Calculated properties

LiTi$_2$I$_6$ (P-1)
functional: r²SCAN+U+rVV10
mean electron mass: 29.00 m_e

Sr$_4$PdTi$_3$O$_{12}$ (P-1)
functional: r²SCAN
mean electron mass: 0.39 m_e

Rb$_4$CaMn$_3$F$_{12}$ (Im-3m)
functional: r²SCAN+U
mean electron mass: 0.50 m_e

Rb$_2$HfBr$_2$Cl$_4$ (I4/mmm)
functional: r²SCAN+rVV10
mean electron mass: 1.70 m_e

ZnSc$_2$Se$_4$ spinel
functional: r²SCAN
mean electron mass: 0.26 m_e

NaCaBr$_2$Cl (Cmcm)
functional: r²SCAN+rVV10
mean electron mass: 0.78 m_e

CsMgSbTe$_3$ (Cmc2$_1$)
functional: r²SCAN+rVV10
mean electron mass: 0.20 m_e

TeSe2 (R-3m)
functional: r²SCAN+rVV10
mean electron mass: 0.16 m_e